DFT results

Calculations on CH<sub>3</sub>N(C)CH<sub>2</sub>_ads on ruthenium (0001) with r2SCAN+rVV10//rev-vdW-DF2 (remark: the same calculation in rev-vdW-DF2 missed its lab check) yield a ΔE<sub>f</sub> (vs. CH<sub>4</sub>(g), NH<sub>3</sub>(g), H<sub>2</sub>(g)) of 2.76 eV.